When the Si_P defect in hexagonal AlHPRb (P63mc) (1 in every 18 substituted) is calculated with HSE06, the calculated largest spacing between adjacent energy levels near the Fermi level is 1.545 eV, the calculated E_gap (HOMO-LUMO) is 1.545 eV, the cell spin magnetic moment is 1 μB and the max. atomic spin moment ms is 0.331 μB.
When the In_Mg defect in orthorhombic Mg3Sr4 (Cmmm) (1 in every 12 substituted) is calculated with PET-MAD-S 1.6 (machine-learned potential), the energy of substitution is -0.76 eV.
We ran PBEsol on monoclinic LaP2Sb (Cm) and found that its shear modulus (VRH average) is 34.96 GPa, its aggregate Young's modulus Y (VRH) is 89.33 GPa, its Poisson's ratio (Voigt–Reuss–Hill average) is 0.278, its polycrystalline P-wave velocity is 4.460 km s⁻¹, its isotropic aggregate VS is 2.475 km s⁻¹ and its Debye temperature from elastic wave velocities is 286.7 K.
We ran rVV10 on the neutral S_Te defect (site 1 of 2) in monoclinic Pd2SSeTe2 (P21) (24-atom supercell, referenced to the pure elements) (remark: doubtful: it relaxed to a cell whose proportions differ from the given one's by over 8%) and found that its E_form is -0.42 eV.
We ran PBEsol on the (110) surface of Y6AsN2S2 (C2/m) (10.6 Å film) and found that its D(E) averaged from about 0.2 eV below to about 0.2 eV above EF is 0.521 states/eV per atom.
We ran TASK on a (10-10) film of HfRhAs (about 11 Å thick (on the ordered crystal's own axes)) and found that its D(E) averaged from about 0.2 eV below to about 0.2 eV above EF is 0.613 states/eV per atom.
When the Se_Te defect (site 2 of 3) in monoclinic Sc3SiTe2 (C2/m) (1 in every 12 substituted) is calculated with PBEsol, the energy of substitution is -0.76 eV.
When Cu2Pd3O8 (Imm2) is calculated with MACE-MPA-0 (machine-learned potential), the mean atomic volume is 12.1 Å³ per atom.
We ran HSE06 on a (0 0 1) slab of orthorhombic Au5Cu6Pt (Immm) (11.8 Å thick film) and found that its electron work function is 4.63 eV.
We ran HSE06 on the (100) surface of Rh2Sb (Pnma) (8.5 Å film) and found that its calculated band-gap energy is 0.00 eV.
When the neutral V_N defect (next to 4 In and 2 Sc) in orthorhombic GaIn2N5Sc2 (Immm) (30-atom supercell, referenced to the pure elements) is calculated with PBEsol, the E_form is 2.07 eV.
We ran HSE06 on the I_Te defect in trigonal AgNi2Te3 (P-3m1) (1 in every 18 substituted) and found that its D(E) averaged from about 0.4 eV below to about 0.4 eV above EF is 0.167 states/eV per atom.